Simulation summary

[r2SCAN+rVV10] orthorhombic BaCaMgAs2 (space group #36): B/G ratio = 1.49, longitudinal sound velocity vL = 4.54 km/s, shear wave velocity = 2.70 km/s, vm = 2.99 km/s, Debye temp. = 293 K, κ_min = 0.60 W/m-K
[r2SCAN+U] monoclinic MgNiAu2O6 (space group #15) (remark: metallic, and in good metals electrons carry most of the heat): B/G ratio = 2.12, longitudinal sound velocity vL = 4.96 km/s, shear wave velocity = 2.67 km/s, vm = 2.98 km/s, Debye temp. = 392 K, κ_min = 1.1 W/m-K
[DFT (r2SCAN)] orthorhombic Ca3MgPt3 (space group #63) (remark: metallic, and in good metals electrons carry most of the heat): B/G ratio = 2.39, longitudinal sound velocity vL = 3.80 km/s, shear wave velocity = 1.97 km/s, vm = 2.20 km/s, Debye temp. = 233 K, κ_min = 0.54 W/m-K
[r2SCAN+rVV10] tetragonal Rb2MgCdAs2 (space group #115): B/G ratio = 1.72, longitudinal sound velocity vL = 3.40 km/s, shear wave velocity = 1.95 km/s, vm = 2.16 km/s, Debye temp. = 211 K, κ_min = 0.44 W/m-K
[DFT (r2SCAN)] monoclinic K3Ta2AsS11 (space group #9): B/G ratio = 1.69, longitudinal sound velocity vL = 2.99 km/s, shear wave velocity = 1.72 km/s, vm = 1.91 km/s, Debye temp. = 193 K, κ_min = 0.41 W/m-K
[DFT (r2SCAN)] rhombohedral Ca3Ni2Pd7 (space group #166) (remark: metallic, and in good metals electrons carry most of the heat): B/G ratio = 2.61, longitudinal sound velocity vL = 4.66 km/s, shear wave velocity = 2.35 km/s, vm = 2.63 km/s, Debye temp. = 301 K, κ_min = 0.77 W/m-K
[DFT (r2SCAN)] monoclinic La3Ru2Ge4 (space group #12) (remark: metallic, and in good metals electrons carry most of the heat): B/G ratio = 2.22, longitudinal sound velocity vL = 4.38 km/s, shear wave velocity = 2.32 km/s, vm = 2.60 km/s, Debye temp. = 274 K, κ_min = 0.63 W/m-K
[DFT (r2SCAN)] orthorhombic SrNiPdIn5 (space group #44) (remark: metallic, and in good metals electrons carry most of the heat): B/G ratio = 2.03, longitudinal sound velocity vL = 3.80 km/s, shear wave velocity = 2.07 km/s, vm = 2.31 km/s, Debye temp. = 242 K, κ_min = 0.55 W/m-K